Simulation summary

crystal & space group & theory & near-Fermi-level density of states (DOS, window half-width ≈ 0.2 eV) [states/eV per atom] \\
\hline
ZrTiSiGe & Pm & RPBE & 0.302 \\